First-principles data

PBEsol on rescaled r²SCAN geometries predicts that a freestanding 0.72-nm-thick (110)-oriented thin film of scandium trialuminide (Pm-3m) (5-atomic-layer slab, Al termination on both surfaces, ordered Cl overlayer adsorbed on the upper one at a coverage of 4.2 atoms/nm²) (remark: this method missed its lab check on elements' work functions) has an average work function of the top and bottom surfaces of 4.21 eV.
RPBE at r²SCAN's lattice predicts that N_O-Vac_O in IGZO (P2/m) (Ga and Zn ordered in rows, charge +1, Cs symmetry, local vibrational mode: the only one) (remark: its lab check passed, but had no case like this) has a harmonic vibrational wavenumber of 801 1/cm.
r²SCAN gives a peroxide O-O dimer (self-trapped holes, defect charge +2) in amorphous Ga-Zn-O (1:1 Ga:Zn) (localized within a few Å of an O site at the valence band maximum, originally coordinated by three Zn at 1.90, 1.91 and 1.93 Å) (remark: a learned potential made the glass; not checked against measurements, and a related check on crystals missed; one site in one model; the holes would rather be in the valence band) a (+2/0) transition level below the conduction band of 1.95 eV and a (+2/0) transition level above the valence band of -0.19 eV.
scalar-relativistic LDA gives the K–Zr pair (neutral atoms, isolated) (lowest state found, E(AB) − E(A) − E(B)) (remark: not checked against measurements) a two-body interaction energy at 0.25 Å separation of 8188.2 eV, a two-body interaction energy at 0.3 Å separation of 5386.7 eV, a two-body interaction energy at 0.35 Å separation of 3755.8 eV, a two-body interaction energy at 0.4 Å separation of 2623.3 eV, a two-body interaction energy at 0.45 Å separation of 1863.0 eV and a two-body interaction energy at 0.5 Å separation of 1366.4 eV.